Simulation summary

At the r²SCAN level, nitrogen hopping between interstitial positions in AlTa$_2$C (P6$_3$/mmc) (remark: not checked against measurements) shows a classical energy barrier to three-dimensional migration (no ZPE) of 6.51 eV and a zero-point-corrected energy barrier to three-dimensional migration of 6.49 eV.
According to ωB97M-V/SMD//B3LYP-D4, the aqueous cleavage of the Ge-Ge bond of GeH(OH)$_2$-GeH$_3$ (a cluster model of germanium) by F⁻ with NH$_4$⁺ (extra explicit H2O: 3, etchant: 1 mol/L, preassociated, pathway: direct, no adduct) (remark: this method missed its lab check) has a ΔG of the reactant complex vs. separated reactants (25 °C) of 21.2 kJ mol⁻¹, a TS1 Gibbs energy minus the sum of the isolated reactant Gibbs energies (Ge-F formation, Ge-Ge scission, T = 25 °C) of 114.8 kJ mol⁻¹, a relative Gibbs energy ΔG of the intermediate (bond cleaved, incoming group bound to the central atom, 25 °C, separated reactants as zero) of 107.8 kJ mol⁻¹, a relative Gibbs energy of TS2 (hydrogen transfer, 25 °C, separated reactants as zero) of 125.0 kJ mol⁻¹ and a relative Gibbs energy of the post-reaction complex (25 °C, separated reactants as zero) of 17.6 kJ mol⁻¹.
At the binary-encounter-Bethe (BEB) theory on G0W0 levels//ωB97X-D3(BJ) level, gaseous NbF5(OH2) (name: aquapentafluoroniobium) (remark: not checked against measurements) shows a maximum total ionisation cross section by electron impact of 12.2 Å² and an electron energy E$_{max}$ at peak ionization cross section of 112 eV.
According to PBE0-D3(BJ)//ωB97X-D3(BJ), the product complex of the gas-phase abstraction Al(CH3)3 + O → Al(CH2)(CH3)2 + OH (triplet) (remark: not checked against measurements) has a ΔH_298 with respect to the isolated reactants of -231.8 kJ mol⁻¹.